We ran r2SCAN+rVV10 on cubic niobium-tin(110) on a cubic TaRuSb(110) substrate and found that its minimum atom–atom distance between film and substrate is 2.55 angstrom and its interface dipole is -0.40 eV.
We ran r2SCAN+rVV10 on orthorhombic barium titanate (100) on a tetragonal mercuric iodide (001) substrate and found that its minimum atom–atom distance between film and substrate is 3.14 angstrom.
When cubic tantalum carbide (100) on a rhombohedral RbLaSe2(0001) substrate is calculated with r2SCAN+rVV10, the minimum atom–atom distance between film and substrate is 3.33 angstrom and the interface dipole is 1.26 eV.
We ran r2SCAN+rVV10 on tetragonal Nb21S8(110) on a cubic aluminum antimonide (110) substrate and found that its minimum atom–atom distance between film and substrate is 2.68 angstrom and its interface dipole is -0.76 eV.
When P63/mmc Ti3Al(0001) on Fm-3m Li2O(111) is calculated with r2SCAN+rVV10, the minimum atom–atom distance between film and substrate is 1.93 angstrom and the interface dipole is 3.83 eV.
We ran r2SCAN+rVV10 on P4/mmm CoPt(100) on P213 RuSi(110) and found that its minimum atom–atom distance between film and substrate is 2.38 angstrom and its interface dipole is -0.47 eV.
We ran r2SCAN+rVV10 on tungsten(111) [Pm-3n] on an indium monoselenide (0001) [P-6m2] substrate and found that its minimum atom–atom distance between film and substrate is 2.52 angstrom and its interface dipole is -0.69 eV.
When cubic ZrRu(100) on a cubic lutetium oxide (100) substrate is calculated with r2SCAN+rVV10, the minimum atom–atom distance between film and substrate is 2.07 angstrom and the interface dipole is 2.08 eV.